Task: estimate the LAK result for MgScBi (space group P4/nmm).
Answer: volume per atom 27 Å^3/atom